Calculated properties

Within r2SCAN, tetragonal Mg4RhNi in I422 (remark: doubtful) is found to have a density of states N(E) averaged over approximately E_F ± 0.2 eV of 0.440 states/eV per atom.
Within WC, tetragonal In3Sc2Os in P4/mmm (remark: doubtful: it includes the strain energy of another functional's geometry) is found to have a formation energy of -0.3 eV per atom.
monoclinic In2Se (diindium selenide) in C2/m was studied in r2SCAN, where its density of states N(E) averaged over approximately E_F ± 0.2 eV equals 0.211 states/eV per atom.
Within MACE-MPA-0 (machine-learned potential), tetragonal BaAuZn2Ga in I4mm is found to have a c44 of 24.00 GPa, an isotropic Poisson ratio (VRH) of 0.330, a v_L (polycrystal) of 2.979 km/s, a S-wave velocity of the polycrystalline material of 1.502 km/s and a Debye temperature from elastic wave velocities of 175.9 K.